Computed values

monoclinic Al3 As4 In2 Sb1 [Cm, no. 8] by DFT (PBE) => conduction-band effective mass 0.04 m_e